CaMgSi₂O₆ (calcium magnesium metasilicate) (C2/c), manganese at the magnesium position by HSE06 => transition level above valence band (+1/0) 2.17 eV, transition level below conduction band (+1/0) 4.33 eV
BaSi(PO4)2 (C2/m), K on Ba's site, in the growth that favours it most by r²SCAN with HSE06 band edges (remark: further charges may be stable) => formation energy with Fermi level at valence band top (charge 0) 1.31 eV, formation energy with Fermi level at valence band top (charge -1) 2.52 eV
Au2 Ba1 S4 Sn1 (C222₁), barium vacancy defect, defect formation energy minimized over growth conditions by r²SCAN+rVV10 with HSE06 band edges => formation energy with Fermi level at valence band top (charge 0) 2.15 eV, formation energy with Fermi level at valence band top (charge -1) 2.20 eV, formation energy with Fermi level at valence band top (charge -2) 2.40 eV
Ba2Mg3Si4 (C2/m), (010) surface, ending in Ba2Mg3Si4 over Ba2Mg3Si4 by r2SCAN => surface energy 0.9 J/m2
PdSe (palladium(II) selenide) (P4₂/m), (121) slab, Se termination above Se and Pd by r2SCAN => tensile surface stress averaged over directions 0.3 N/m
sinoite (disilicon dinitride oxide), carbon at the oxygen position by r²SCAN with HSE06 band edges => transition level above valence band (-1/-2) 4.96 eV, transition level below conduction band (-1/-2) 1.64 eV
In1 Ir1 Y4 (F4̄3m), (111) slab, 3 Y termination above IrIn₃ by r2SCAN => work function 2.9 eV
HfZrO₄ (HZO) (Pc), tungsten–magnesium defect pair (W_Hf–Mg_Hf), ordered alloy by PBE0 => metastable transition level above valence band (-3/-4) 5.73 eV
Hg(OH)F (mercury(II) hydroxide fluoride) (P2₁2₁2₁), (100) slab, half a layer of Hg termination above H by r2SCAN => surface energy 0.5 J/m2
α-rhombohedral boron, hydrogen interstitial defect by r²SCAN with HSE06 band edges => emission width at 300 K (hole capture at charge -1) 0.54 eV
Cu₃PSe₄ (copper selenophosphate) (I4̄2m), oxygen at the selenium position, defect formation energy minimized over growth conditions by r²SCAN with HSE06 band edges => formation energy with Fermi level in mid gap 1.07 eV
Mg3 O4 Zn1 (P4̄3m), (210) slab, half a layer of Mg termination above 2 O, from the bulk band edges by r2SCAN => electron affinity 2.2 eV
monoclinic zirconia, migration of the N_O–Vac_O pair, singly negative by r2SCAN => migration barrier (along [0 1 0]) 2.69 eV, top of the highest hop in which the guest moves 2.59 eV, upper bound on the migration barrier (within the (1 0 0) plane) 2.82 eV, upper bound on the migration barrier (in all three dimensions) 2.95 eV
CdAlSbS (R3m), Al vacancy by r²SCAN+rVV10 with HSE06 band edges (remark: further charges may be stable) => unpaired electrons (charge +1) 0.00, unpaired electrons (charge -1) 0.00, unpaired electrons (charge -2) 1
rocksalt calcium sulfide (Fm3̄m), (210) slab, CaS termination above CaS by r2SCAN => tensile surface stress averaged over directions 0.5 N/m
YbAgSi (P-62m), (10-10) surface, ending in half a plane of YbAgSi over Ag by r2SCAN => outer atoms move out from slab middle (Ag) -0.31 Å, outer atoms move out from slab middle (Yb) 0.01 Å, outer atoms move out from slab middle (Si) -0.01 Å
Sc2GeTe (P63/mmc) by r2SCAN => energy of formation -1.2 eV/atom
rhombohedral bismuth telluride, chromium at the bismuth position by r²SCAN+rVV10 with HSE06 band edges => unpaired electrons (charge 0) 3, unpaired electrons (charge -1) 4
Ir3 Se8 (R3̄), (112̄0) slab, half a layer of IrSe₂ termination above Se by r2SCAN => work function 5.2 eV
MgAl2Se4 (R-3m), Be on Al's site, in the growth that favours it most by r²SCAN+rVV10 with HSE06 band edges (remark: further charges may be stable) => formation energy with Fermi level at valence band top (charge 0) 0.51 eV, formation energy with Fermi level at valence band top (charge -1) 1.12 eV
Ge1 S4 Sc2 (Pnma), (102) slab, Ge termination above 2 S, from the bulk band edges by r2SCAN => ionization energy 6.0 eV
Ag2Ga2Te3S (C2) by r²SCAN+rVV10 => energy of formation -0.4 eV/atom
rutile germanium dioxide (P4₂/mnm), antimony–fluorine defect pair (Sb_Ge–F_O) by PBE0 => transition level above valence band (+2/0) 3.72 eV
Cd1 Cu2 Ge1 S3 Se1 (Cm), neutral copper vacancy defect, μ_Cu at the Cu-rich limit by r2SCAN => unrelaxed formation energy 0.71 eV